| Formula | Space group | Functional | Result |
|---|---|---|---|
| HfTi2N3 | Immm | r2SCAN | field gradient Vzz (Hf) -7.23 ×10²¹ V/m²; field gradient's asymmetry (Hf) 0.18; quadrupole coupling size (Hf) 589 MHz; highest NQR line (Hf) 126 MHz; field gradient Vzz (Ti) 0.30 ×10²¹ V/m²; field gradient's asymmetry (Ti) 0.28 |
| trigonal C₂Sc₃Se₂Zr | P3m1, No. 156 | r2SCAN | resistivity times mean free path along worst axis 338 ×10⁻¹⁶ Ω m² |